{"compound": "BaPt4Si4", "space_group": "I4/m, #87", "system": "(100) facet, 12.7 Å slab", "method": "HSE06", "work function [eV]": 4.13}
{"compound": "HfNi2Si", "space_group": "Pmma, #51", "system": "(001) facet, 6.0 Å slab", "method": "vdW-DF-cx", "work function [eV]": 3.68}
{"compound": "AlMgPt2", "space_group": "I4/mmm, #139", "system": "(100) facet, 6.1 Å slab", "method": "r2SCAN", "work function [eV]": 4.39}
{"compound": "Mg6Pt5Ag", "system": "(001) film, about 14 Å thick ({101} on the underlying tetragonal axes), with Zn for the outermost Mg", "method": "PBEsol", "work function [eV]": 4.85}
{"compound": "Ga3In2NiY3", "space_group": "P-62m, #189", "system": "(10-10) facet, 18.4 Å slab", "method": "r²SCAN+rVV10", "work function [eV]": 3.66}
{"compound": "AlZr4", "space_group": "I4/m, #87", "system": "(001) facet, 8.5 Å slab", "method": "TM", "work function [eV]": 3.77}
{"compound": "Co2Cu5", "space_group": "C2/m, #12", "system": "(100) facet, 8.2 Å slab", "method": "r2SCAN", "work function [eV]": 4.62}
{"compound": "AlIrO4", "space_group": "Cmmm, #65", "system": "(100) facet, 9.3 Å slab", "method": "PBEsol", "work function [eV]": 7.10}
{"compound": "SiW2", "space_group": "Fddd, #70", "system": "(010) facet, 4.2 Å slab", "method": "HSE06", "work function [eV]": 4.22}
{"compound": "InNi8", "space_group": "I4/mmm, #139", "system": "(100) facet, 7.6 Å slab", "method": "r2SCAN", "work function [eV]": 4.25}
{"compound": "Ni3Ru4", "system": "slab model of the (100) surface, around 8 Å thick, {221} surface in the parent cubic setting, substitutional Ir on the outermost Ru sites", "method": "TM", "work function [eV]": 4.87}
{"compound": "NSc2", "space_group": "R-3m, #166", "system": "(11-20) facet, 9.6 Å slab", "method": "SOGGA", "work function [eV]": 3.08}
{"compound": "Mn2S4Ti", "space_group": "C2/m, #12", "system": "(010) facet, 8.2 Å slab", "method": "LDA", "work function [eV]": 4.97}
{"compound": "Rh8Sn", "space_group": "I4/mmm, #139", "system": "(001) facet, 3.8 Å slab", "method": "HSE06", "work function [eV]": 5.03}
{"compound": "WMo2CrN4", "space_group": "P-6m2", "system": "(11-20) surface, 5.6 Å film", "method": "HSE06", "work function [eV]": 4.51}
{"compound": "Al8In", "space_group": "I4/mmm, #139", "system": "(001) facet, 8.0 Å slab", "method": "LDA", "work function [eV]": 4.39}